Simulation summary

At the PBE level, BaS2O7 (P-1) shows a density of 2.41 g/cm3, an energy relative to competing phases of -5 meV atom⁻¹ and a cohesive energy of 4.78 eV per atom.

At the r2SCAN+rVV10 level, AgCr2S4 (R3m) shows a density of 4.55 g/cm3, an energy relative to competing phases of 61 meV atom⁻¹, a cohesive energy of 4.02 eV per atom and a DOS at the Fermi level of 0.43 per eV per atom.

According to r2SCAN, Rb₂Sn(BO₃)₂ (R-3m, no. 166) has a density of 4.54 g/cm3, an energy relative to competing phases of 19 meV atom⁻¹ and a cohesive energy of 5.37 eV per atom.

According to r2SCAN, GdFe₂Si₂ (I4/mmm, no. 139) has a density of 6.84 g/cm3, an energy relative to competing phases of -55 meV atom⁻¹, a cohesive energy of 5.08 eV per atom and a DOS at the Fermi level of 0.27 per eV per atom.

At the r2SCAN+U level, Ac₂NiMnO₆ (I4/m, no. 87) shows a density of 9.07 g/cm3 and an energy relative to competing phases of -48 meV atom⁻¹.

At the r2SCAN+rVV10 level, 4H-SrMnO₃ (P6₃/mmc, no. 194) shows a density of 5.53 g/cm3, an energy relative to competing phases of -48 meV atom⁻¹ and a cohesive energy of 5.50 eV per atom.

According to r2SCAN, UOs₂B₂ (I4/mmm, no. 139) has a density of 15.18 g/cm3, an energy relative to competing phases of 100 meV atom⁻¹, a cohesive energy of 7.16 eV per atom and a DOS at the Fermi level of 0.44 per eV per atom.

At the r2SCAN level, Rb₃Mn₂CAs₂ (I4/mmm, no. 139) shows a density of 4.13 g/cm3, an energy relative to competing phases of 70 meV atom⁻¹ and a cohesive energy of 3.18 eV per atom.

At the r2SCAN level, CoMnF₆ (R-3, no. 148) shows a density of 4.12 g/cm3, an energy relative to competing phases of -44 meV atom⁻¹ and a cohesive energy of 4.20 eV per atom.

According to r2SCAN, In₄Sn₃O₁₂ (P-1, no. 2) has a density of 7.22 g/cm3, an energy relative to competing phases of 34 meV atom⁻¹ and a cohesive energy of 4.64 eV per atom. As measured, In4Sn3O12 (rhombohedral, R-3) has a density of 7.303 g/cm³ (calculated from X-ray cell).

According to r2SCAN+rVV10, KNaPdF₄ (Pmmm, no. 47) has a density of 3.77 g/cm3, an energy relative to competing phases of 43 meV atom⁻¹ and a cohesive energy of 3.77 eV per atom.

According to r2SCAN, MgMn2As2 (P-3m1) has a density of 4.84 g/cm3 and a cohesive energy of 3.33 eV per atom.

According to r2SCAN, Y₅Fe₂Te₂ (Cmcm, no. 63) has a density of 5.82 g/cm3, an energy relative to competing phases of 14 meV atom⁻¹, a cohesive energy of 4.53 eV per atom and a DOS at the Fermi level of 0.41 per eV per atom.

According to r2SCAN, Be₂FeO₃ (Cm, no. 8) has a density of 4.10 g/cm3, an energy relative to competing phases of 113 meV atom⁻¹ and a cohesive energy of 5.81 eV per atom.

At the r2SCAN level, LiVSiO₅ (P2₁/m, no. 11) shows a density of 3.06 g/cm3, an energy relative to competing phases of 46 meV atom⁻¹ and a cohesive energy of 5.81 eV per atom.

According to r2SCAN, CaAg3Ge2 (Imma) has a density of 6.89 g/cm3, an energy relative to competing phases of 197 meV atom⁻¹, a cohesive energy of 3.16 eV per atom and a DOS at the Fermi level of 0.35 per eV per atom.

At the r2SCAN+U level, Rb₃Ni₃PtO₈ (R-3c, no. 167) shows a density of 6.18 g/cm3.

At the r2SCAN+U level, Ruddlesden–Popper Sr₃V₂O₇ (I4/mmm, no. 139) shows a density of 5.24 g/cm3.

According to r2SCAN+rVV10, PaO₂Cl (P6₃/mmc, no. 194) has a density of 7.35 g/cm3 and a cohesive energy of 6.83 eV per atom.

At the r2SCAN level, B19 TiNi (Pmma) shows a density of 6.62 g/cm3, an energy relative to competing phases of 25 meV atom⁻¹, a cohesive energy of 5.04 eV per atom and a DOS at the Fermi level of 0.80 per eV per atom. In experiments on TiNi (austenite, Pm-3m), the density is 6.45 g/cm³.

According to r2SCAN, RbY₂Cl₇ (Cmmm, no. 65) has a density of 2.80 g/cm3, an energy relative to competing phases of 36 meV atom⁻¹ and a cohesive energy of 4.38 eV per atom.

According to r2SCAN, Mn₅Fe₄Si₃ (P-3m1, no. 164) has a density of 7.15 g/cm3, an energy relative to competing phases of 47 meV atom⁻¹, a cohesive energy of 4.28 eV per atom and a DOS at the Fermi level of 0.40 per eV per atom.

At the r2SCAN level, K₂CoAs₂ (Amm2, no. 38) shows a density of 3.59 g/cm3, an energy relative to competing phases of 68 meV atom⁻¹ and a cohesive energy of 2.84 eV per atom.

According to PBE, LiC2 (P6/mmm) has a density of 2.53 g/cm3, a cohesive energy of 5.59 eV per atom and a DOS at the Fermi level of 0.08 per eV per atom.